formula & symmetry & theory & static dielectric constant for point-charge screening \\
\hline
MgHgGe$_2$P$_4$ & I-4 & r2SCAN+rVV10 & 13.4 \\
RbNaDy$_2$O$_4$ & P6$_3$/mmc & r²SCAN & 13.7 \\
Hg3Zn2Be5Te10 & I-4 & r²SCAN & 12.3 \\
Li$_{12}$Cu$_{10}$Te$_{11}$ & C2 & r2SCAN+rVV10 & 14.1 \\
YWN$_3$ & C2/c & r²SCAN & 14.9 \\
SrMgCdP$_2$ & P2$_1$/c & r²SCAN & 14.9 \\
YAg$_5$Te$_4$ & C2/c & r2SCAN+rVV10 & 21.4 \\